1. Ti2CN [Pmm2], neutral C-on-N antisite, 32-atom cell: DFT-PBE (remark: doubtful) mean density of states in a window of roughly ±0.4 eV centred on E$_F$ 0.608 states/eV per atom
2. ordered YSc$_{0.5}$Al$_{1.5}$N$_3$ [Pmmm]: DFT (LDA) (remark: doubtful: it includes the strain energy of another functional's geometry) energy relative to the composition-weighted average of YSc$_2$N$_3$ and YAl$_2$N$_3$ in their Pmmm forms 107.8 meV/atom
3. (001)-oriented Ag2 Li1 surface [P2/m], 20.7 Å slab: DFT-PBEsol surface energy 0.9 J m⁻²
4. Au1 Ga2, (111) surface slab, about 7 Å thick, with aluminum in place of the outermost gallium: PBEsol+SOC work function 4.2 eV